Relaxed structures from a DFT study of interstitial H in amorphous In-Hf oxide (In:Hf = 5:1)

They can include metastable forms and reference structures, such as a clean host or a free molecule. Learned potentials proposed many of the starting structures, and made any amorphous part.

A periodic cell (Hf10In50O95), relaxed in r2SCAN:
155
Lattice="12.6233 0 0 0 12.6233 0 0 0 12.6233" pbc="T T T"
O 6.848 1.074 0.029
O 2.966 0.102 0.123
O 2.31 4.071 0.105
O 11.801 7.133 0.085
In 11.4 12.201 0.158
O 9.989 5.264 0.339
O 3.486 6.926 0.269
In 7.386 8.977 0.267
In 10.077 2.951 0.427
In 1.395 6.903 0.484
O 3.759 10.084 0.501
O 0.927 1.696 0.604
In 3.084 2.213 0.566
In 7.918 5.674 0.561
O 10.82 10.211 0.603
Hf 6.201 3.026 0.938
O 5.624 5.088 1.007
In 0.477 3.788 1.076
In 1.886 10.932 1.077
In 8.225 12.509 1.076
O 9.062 7.979 1.215
O 8.237 3.376 1.3
O 10.178 0.888 1.376
O 1.053 8.905 1.426
O 8.106 10.528 1.634
O 4.653 1.943 1.825
O 0.141 11.845 1.843
O 5.958 8.259 1.853
In 10.566 6.489 1.953
In 4.616 6.581 2.001
O 5.442 11.768 2.018
O 11.312 3.347 2.103
O 0.902 5.635 2.112
Hf 9.862 9.544 2.307
In 4.655 9.876 2.535
In 0.67 0.957 2.658
O 8.233 5.963 2.679
O 6.384 3.267 3.028
O 2.729 10.63 3.111
O 7.99 0.229 3.169
O 1.043 2.929 3.212
O 11.005 8.122 3.197
O 3.128 7.252 3.329
In 4.813 0.683 3.409
In 8.305 4.012 3.415
In 9.972 0.597 3.649
In 1.33 8.971 3.552
O 2.594 0.751 3.726
O 10.419 11.027 3.675
In 7.191 7.537 3.759
O 3.296 4.2 3.929
O 10.812 5.364 3.861
O 8.414 9.177 3.888
Hf 1.812 5.719 4.038
In 7.411 11.016 3.951
Hf 11.669 3.483 4.109
O 5.48 6.251 4.098
O 11.883 1.263 4.242
O 9.61 2.667 4.274
O 5.493 9.11 4.38
O 0.618 7.258 4.52
In 5.313 4.1 4.567
O 5.595 11.938 4.711
O 0.426 10.582 4.809
Hf 2.383 2.624 4.886
O 4.481 2.051 5.095
In 11.274 7.07 5.071
In 2.142 11.769 5.094
O 0.733 4.295 5.17
O 2.646 8.964 5.232
Hf 4.201 7.582 5.291
O 7.542 4.268 5.415
Hf 11.225 10.767 5.555
O 2.879 6.119 5.777
O 10.056 12.509 5.77
O 7.647 7.149 5.95
O 1.427 1.008 6.062
O 10.709 8.897 6.146
O 11.195 3.205 6.193
In 5.393 10.633 6.243
O 7.611 10.711 6.154
In 9.05 2.804 6.437
In 11.771 1.117 6.602
O 7.542 1.318 6.572
O 2.507 3.309 6.848
O 5.384 4.012 6.845
In 5.638 1.9 6.918
O 11.644 6.091 6.886
O 4.523 8.931 6.897
In 8.344 8.908 6.927
O 3.103 11.281 6.949
Hf 6.943 5.514 6.972
O 5.107 6.488 7.017
In 2.293 9.253 7.217
O 12.11 11.724 7.229
In 0.166 4.279 7.332
In 8.633 12.305 7.405
In 3.487 5.081 7.591
O 8.658 4.379 7.824
O 9.97 1.413 8.039
In 2.057 1.606 8.07
O 9.628 10.407 8.134
O 5.687 11.543 8.092
O 4.15 1.27 8.229
O 0.099 2.213 8.229
O 9.323 7.616 8.297
In 10.247 5.726 8.352
O 2.779 7.591 8.406
In 11.116 8.758 8.405
O 0.552 9.323 8.354
In 4.912 7.87 8.636
O 1.595 5.137 8.659
O 6.844 8.774 8.654
O 6.873 5.822 9.025
Hf 3.923 11.809 8.98
In 0.066 11.315 9.214
O 11.473 4.337 9.347
O 1.899 12.31 9.33
O 6.724 2.353 9.466
O 7.942 12.041 9.464
In 1.139 7.171 9.56
In 11.11 2.262 9.694
O 11.672 7.101 9.686
O 4.1 4.466 9.818
O 4.154 9.987 9.824
In 6.489 10.47 9.839
In 7.95 4.088 9.903
In 7.976 7.392 10.023
In 4.697 2.301 10.106
O 2.36 2.189 10.265
O 11.403 9.988 10.258
In 9.505 10.825 10.332
O 9.377 5.729 10.386
O 4.796 0.108 10.561
O 11.954 0.5 10.622
In 2.091 4.243 10.611
O 4.711 7.308 10.561
In 7.858 1.057 10.749
O 9.331 2.586 10.916
O 8.364 9.242 10.932
O 0.837 5.767 11.246
In 1.382 0.574 11.326
Hf 11.302 5.589 11.277
O 1.521 8.398 11.304
In 5.222 5.525 11.467
In 3.611 8.718 11.58
O 6.973 4.271 11.731
O 9.334 12.305 11.796
O 11.795 3.676 11.934
O 7.013 7.053 11.928
O 6.268 10.532 11.892
O 0.65 11.198 11.897
O 4.745 2.882 12.067
In 12.292 9.184 12.142
In 4.963 12.002 12.584
